## Ba4Au3In (Pmm2)
DFT (r2SCAN) results
shear modulus of elasticity: 11.2 GPa
Young's modulus (Y): 29.8 GPa
Poisson's ratio: 0.33
theoretical density: 7.35 g/cm³
B: 29.2 GPa
universal elastic anisotropy (A<sub>U</sub>): 0.28

## monoclinic Sc<sub>7</sub>Mg<sub>5</sub> (Cm, monoclinic)
DFT (r2SCAN) results
shear modulus of elasticity: 25.8 GPa
Young's modulus (Y): 65.8 GPa
Poisson's ratio: 0.27
theoretical density: 2.51 g/cm³
B: 48.6 GPa
universal elastic anisotropy (A<sub>U</sub>): 0.60

## orthorhombic KV<sub>4</sub>O<sub>10</sub> (Cmcm, orthorhombic)
r2SCAN+U results
V 3d PDOS at E<sub>F</sub> (states/eV/V atom): 0.44
O 2p PDOS at E<sub>F</sub> (states/eV/O atom): 0.027

## monoclinic Ca<sub>8</sub>Ag<sub>2</sub>Sn (C2/m, monoclinic)
DFT (r2SCAN) results
density of states at the Fermi level with spin-orbit coupling: 0.56 per eV per atom

## Sb16S3 (R-3m)
r2SCAN+rVV10 results
Re ε<sub>r</sub> at 633 nm wavelength: 3.8
imaginary part of the dielectric function at 633 nm: 38

## tetragonal Sc<sub>4</sub>PdGa<sub>3</sub> (P4/mmm, tetragonal)
DFT (r2SCAN) results
σ<sub>abs</sub>/V for a small spherical nanoparticle in water at λ = 400–700 nm: 16 μm²/μm³
σ<sub>abs</sub>/V for a small spherical nanoparticle in water at λ = 700–1350 nm: 4.2 μm²/μm³

## trigonal NaTlReBr<sub>6</sub> (P-31c, trigonal)
hybrid DFT (HSE06) results
calculated E<sub>g</sub>: 2.45 eV

## tetragonal KNa<sub>2</sub>At<sub>3</sub> (I4/mmm, tetragonal)
r2SCAN+rVV10 results
average electron effective mass: 0.24 m_0

## tetragonal ordered LaRh<sub>2</sub>In<sub>0.5</sub>Ga<sub>1.5</sub> (P-4m2, tetragonal)
DFT (r2SCAN) results
incompressibility: 121 GPa

## orthorhombic VFeNiRu (Pmmm, orthorhombic)
DFT (r2SCAN) results
density of states at the Fermi level: 0.66 per eV per atom

## cubic OsAl (Pm-3m, cubic)
DFT (r2SCAN) results
CIE L*: 84
a* coordinate in CIELAB color space: 11
b* coordinate in CIELAB colour space: 58
C*: 59

## WOBr4 (I4/m)
r2SCAN+rVV10 shifted to the HSE06 gap results
n(E ⊥ c) at 589 nm: 4.58
index of refraction for c-polarized light (589 nm): 3.45

## MgSb2F12 (P-1)
r2SCAN+rVV10 results
hole mass m<sub>h</sub> at 8° off the b-axis: 10 m_0
hole effective mass at 12 degrees from the direction perpendicular to the bc plane: 21 m_0

## rhombohedral La<sub>2</sub>Au<sub>6</sub>Ga<sub>3</sub> (R-3c, rhombohedral)
DFT (r2SCAN) results
La 5d PDOS at E<sub>F</sub> (states/eV/La atom): 1.14
La 4f PDOS at E<sub>F</sub> (states/eV/La atom): 0.12
Au 5d PDOS at E<sub>F</sub> (states/eV/Au atom): 0.081
Ga 4s PDOS at E<sub>F</sub> (states/eV/Ga atom): 0.083
Ga 4p PDOS at E<sub>F</sub> (states/eV/Ga atom): 0.40

## Ca3In3Ga (C2/m)
DFT (r2SCAN) results
single-crystal elastic constant C44: 36.7 GPa
single-crystal elastic constant C55: 29.3 GPa
single-crystal elastic constant C66: 18.0 GPa
single-crystal elastic constant C15: -3.8 GPa
single-crystal elastic constant C25: 7.5 GPa
single-crystal elastic constant C35: -4.2 GPa

## TaNb2W (F-43m)
DFT (r2SCAN) results
reflectance (λ = 450 nm): 52 %
reflectance (λ = 550 nm): 52 %
reflectance (λ = 633 nm): 54 %
reflectance (λ = 650 nm): 55 %

## monoclinic RbSc<sub>2</sub>Br<sub>6</sub> (C2/m, monoclinic)
r2SCAN+rVV10 results
m<sub>h</sub>* along b: 4.9 m_0
hole effective mass at 4° from [10−1]: 15 m_0

## tetragonal Ba<sub>2</sub>AuInO<sub>4</sub> (P4/mmm, tetragonal)
DFT (r2SCAN) results
ab-plane hole mass: 0.64 m_0

## orthorhombic BaRu<sub>2</sub>O<sub>6</sub> (Pbam, orthorhombic)
DFT (r2SCAN) results
mean net atomic charge of Ba from Bader analysis: 1.66 e
mean net atomic charge of Ru from Bader analysis: 2.14 e
mean net atomic charge of O from Bader analysis: -0.99 e

## hexagonal U<sub>3</sub>ScSb<sub>5</sub> (P6<sub>3</sub>/mcm, hexagonal)
r2SCAN+rVV10 results
reflectance (λ = 450 nm): 49 %
reflectance (λ = 550 nm): 52 %
reflectance (λ = 633 nm): 51 %
reflectance (λ = 650 nm): 51 %

## alpha-ZrI2 (P21/m)
r2SCAN+rVV10 results
closest Zr–I contact distance: 2.90 angstrom

## Y4U2O11 (C2)
r2SCAN+U results
local magnetic moment on U: 0.90 μ_B

## FeSnF4 (C2/c)
r2SCAN+U shifted to the HSE06 gap results
refractive index n at 589 nm for polarisation normal to (100): 1.78
n<sub>b</sub>(589 nm): 1.82
index of refraction for c-polarized light (589 nm): 2.05

## La3PuO6Cl3 (P21)
r2SCAN+U results
local magnetic moment on Pu: 2.19 μ_B

## orthorhombic LaMg<sub>6</sub>In<sub>6</sub> (Immm, orthorhombic)
DFT (r2SCAN) results
single-crystal elastic constant C44: 28.6 GPa
single-crystal elastic constant C55: 25.4 GPa
single-crystal elastic constant C66: 27.3 GPa

## monoclinic RuC<sub>3</sub>O<sub>3</sub>Br<sub>2</sub> (C2/m, monoclinic)
r2SCAN+rVV10 results
single-crystal elastic constant C44: 3.2 GPa
single-crystal elastic constant C55: 9.2 GPa
single-crystal elastic constant C66: 5.5 GPa
single-crystal elastic constant C15: -0.4 GPa
single-crystal elastic constant C25: -0.6 GPa
single-crystal elastic constant C35: 0.1 GPa

## triclinic Cu<sub>5</sub>Au<sub>4</sub>Ga (P-1, triclinic)
DFT (r2SCAN) results
incompressibility: 151 GPa

## Au3In (Pmmn)
DFT (r2SCAN) results
incompressibility: 125 GPa

## orthorhombic Rh<sub>2</sub>AsO<sub>6</sub> (Pnnm, orthorhombic)
DFT (r2SCAN) results
electric field gradient (EFG) V<sub>zz</sub> at rhodium nuclei: -0.72 ×10²¹ V/m²
quadrupole asymmetry parameter for rhodium: 0.07
electric field gradient (EFG) V<sub>zz</sub> at arsenic nuclei: -4.10 ×10²¹ V/m²
quadrupole asymmetry parameter for arsenic: 0.97
modulus of the arsenic nuclear quadrupole coupling e²Qq/h: 30.9 MHz
maximum arsenic nuclear quadrupole resonance (NQR) frequency: 17.7 MHz

## orthorhombic LaGeF (Cmcm, orthorhombic)
DFT (r2SCAN) results
shear modulus of elasticity: 49.7 GPa
Young's modulus (Y): 125 GPa
Poisson's ratio: 0.26
theoretical density: 6.43 g/cm³
B: 87.7 GPa
universal elastic anisotropy (A<sub>U</sub>): 0.43

## orthorhombic Rb<sub>5</sub>NbO<sub>4</sub>F<sub>2</sub> (Amm2, orthorhombic)
r2SCAN shifted to the HSE06 gap results
optical absorption edge at 1 μm⁻¹ (direct transitions only): 5.83 eV
calculated absorption onset energy minus bandgap: 0.64 eV
optical absorption edge at 10 μm⁻¹ (direct transitions only): 6.95 eV
absorption coefficient at 589 nm from direct transitions: 0.00 per μm
maximum theoretical PV efficiency for a 0.5-micrometer-thick absorber (direct absorption only): 0.0 %

## BaCaRh2N2 (P-4m2)
DFT (r2SCAN) results
E<sub>f</sub>: -0.66 eV atom⁻¹